Simulation summary

At the rVV10 level, WMo3S6Te2 (P3m1) (+2.4% biaxial strain in the (0001) plane) shows a minimum optical phonon frequency ω<sub>min</sub> at the Γ point (imaginary modes negative) of 15.92 1/cm.
At the HSE12s level, Ag4IrCu (I422) (on the lattice of Mg4IrCu) shows a density of states within about 0.2 eV of the Fermi energy of 0.249 states/eV per atom.
At the HSE03 level, RbSbTe2 (R3m) (on the lattice of KSbTe2) shows a computed energy band gap of 0.92 eV.
According to HSE06 hybrid DFT, ordered Cs<sub>0.5</sub>Rb<sub>0.5</sub>AuO<sub>2</sub> (Amm2, no. 38) (at 2 gigapascals) has a minimum optical phonon frequency ω<sub>min</sub> at the Γ point (imaginary modes negative) of 57.38 1/cm.
According to GGA-PBEsol, LaScZn<sub>2</sub> (Fm-3m, no. 225) (remark: without LO-TO splitting) has a highest-frequency Γ mode without LO–TO splitting of 169 1/cm.
At the TASK level, MgWRh2 (P4/mmm) (+3% biaxial strain in the (100) plane) shows a density of states within about 0.2 eV of the Fermi energy of 0.601 states/eV per atom.
According to GGA-PBEsol, Sr<sub>2</sub>FeAgO<sub>6</sub> (R-3, no. 148) has a total magnetic moment per atom of 0.35 Bohr magnetons per atom.
According to GGA-PBEsol, InGaBP<sub>3</sub> (P6<sub>3</sub>mc, no. 186) ((0001) biaxial strain, ε = -1%) (remark: without LO-TO splitting) has a highest-frequency Γ mode without LO–TO splitting of 681 1/cm.
At the HSE06 hybrid DFT level, AlB<sub>4</sub>P<sub>4</sub>Sb (I-4, no. 82) shows a computed smallest direct gap of 2.410 eV.
At the GGA-PBEsol level, SnSi<sub>6</sub>C (Pm, no. 6) ((100) biaxial strain, ε = -0.75%) (remark: without LO-TO splitting) shows a highest-frequency Γ mode without LO–TO splitting of 737 1/cm.
At the r2SCAN meta-GGA level, SrRu2O6 (P-31m) (-3% biaxial strain in the (0001) plane) shows a ΔE vs. the undeformed cell of 19.20 meV/atom and a mean in-plane stress (negative in compression) of -7.277 GPa.
At the MACE-MPA-0 (machine-learned potential) level, Ba<sub>3</sub>Mg<sub>3</sub>AsN<sub>2</sub>H<sub>3</sub> (R3, no. 146) shows a G<sub>VRH</sub> of 22.41 GPa, a Young's modulus E in the Hill approximation of 57.34 GPa, a C<sub>11</sub> of 82.83 GPa, a C<sub>12</sub> of 41.20 GPa, a C<sub>13</sub> of 27.96 GPa and a C<sub>33</sub> of 49.29 GPa.
At the GGA-PBEsol level, CaRhSi (P4/nmm, no. 129) shows an E<sub>f</sub> of -0.87 eV per atom.
According to DFT-LDA, BaMgAu<sub>2</sub>V<sub>2</sub>O<sub>8</sub> (P-3, no. 147) has a volume of 13.0 Å³/atom.
According to HSE06 hybrid DFT, Zn<sub>4</sub>Hg<sub>2</sub>Se<sub>4</sub>TeS (Cm, no. 8) has a volume of 25.5 Å³/atom.
According to GGA-PBEsol, CaGeN (P4/nmm, no. 129) (uniaxial strain ∥ [001]: +2%) has a volume of 15.8 Å³/atom.
At the BEEF-vdW level, HfPt2S4Se2 (P-3m1) (remark: doubtful: it relaxed to a cell whose proportions differ from the given one's by over 8%) shows a C<sub>13</sub> of 7.10 GPa, a C<sub>33</sub> of 13.22 GPa, a C<sub>44</sub> of 3.48 GPa and a Poisson's ratio (Voigt–Reuss–Hill average) of 0.244.
At the PET-MAD-S 1.6 (machine-learned potential) level, Mg3Zn2Se2Te3 (R3m) (+1% biaxial strain in the (10-10) plane) shows a volume of 29.2 Å³/atom.
According to MGGAC, ordered InP<sub>0.5</sub>As<sub>0.25</sub>Sb<sub>0.25</sub> (P-4m2, no. 115) has an electron effective mass of 0.09 mₑ.
At the r2SCAN meta-GGA level, W<sub>2</sub>IrPt (P4/mmm, no. 123) shows an intraband plasma frequency ω<sub>p</sub> (isotropic average) of 6.280 eV, a basal-plane Drude plasma energy ħω_p of 6.915 eV, an orientationally averaged ρλ figure of merit of 10.36 10⁻¹⁶ Ω m², a ρλ perpendicular to the c-axis of 8.713 10⁻¹⁶ Ω m² and a bulk resistivity × MFP, c direction of 16.62 10⁻¹⁶ Ω m².
At the PET-MAD-S 1.6 (machine-learned potential) level, α-ThSi2-type LaGe<sub>2</sub> (uniaxial strain ∥ [001]: +0.5%) (remark: without LO-TO splitting) shows a highest-frequency Γ mode without LO–TO splitting of 200 1/cm.
At the revM11 level, Cs<sub>2</sub>Se (Fm-3m, no. 225) (lattice fixed to that of Cs<sub>2</sub>S) shows a computed energy band gap of 5.90 eV.
According to r2SCAN meta-GGA, ZnGa<sub>2</sub>SeS<sub>3</sub> (Cm, no. 8) has a lattice parameter along the a axis of 7.397 angstrom, a unit-cell parameter b of 7.482 angstrom, a lattice parameter c of 6.555 angstrom, a mass per unit volume of 4.172 g/cm³, an average nearest-neighbor distance ⟨d<sub>NN</sub>⟩ of 2.317 angstrom and a β (conventional cell) of 123.5 degrees.
At the PET-OMat-S (machine-learned potential) level, VCuSe<sub>2</sub> (P6<sub>3</sub>mc, no. 186) shows a bulk elastic modulus of 98 GPa.
At the GFN1-xTB (tight binding) level, ordered In<sub>0.25</sub>Ga<sub>0.5</sub>Al<sub>0.25</sub>P (P-4m2, no. 115) ((001) biaxial strain, ε = +0.5%) shows a volume of 23.0 Å³/atom.
According to r2SCAN+SOC, ordered Mg<sub>0.5</sub>Zn<sub>0.5</sub>CuGa (P-3m1, no. 164) has a computed energy band gap of 0.00 eV.
At the r2SCAN+D3(BJ)-ATM level, KN<sub>3</sub> (R-3m, no. 166) (strained +4.5% in shear between [1-100] and [11-20]) shows an ε(0) of 4.1. Experiment gives unstrained KN3 (I4/mcm) a static permittivity of 6.9.
At the r2SCAN meta-GGA level, RbCO3 (R-3c) (-3.6% biaxial strain in the (11-20) plane) (remark: doubtful: the average over energy may be far from the value at the Fermi level itself, and can even change the other way) shows a density of states within about 0.2 eV of the Fermi energy of 1.100 states/eV per atom.
At the PBE0 level, YAlSe<sub>3</sub> (P3m1, no. 156) shows a computed energy band gap of 2.52 eV.
According to BEEF-vdW, Cd2Zn2SeTe3 (P3m1) has an E<sub>f</sub> of -0.47 eV per atom.
According to GGA-PBEsol, Ni3Sn-type MoRh<sub>3</sub> (remark: without LO-TO splitting) has a highest-frequency Γ mode without LO–TO splitting of 245 1/cm.
According to r2SCAN meta-GGA, SrPdCuGe₂ (I-4m2) has an E<sub>f</sub> of -0.56 eV per atom.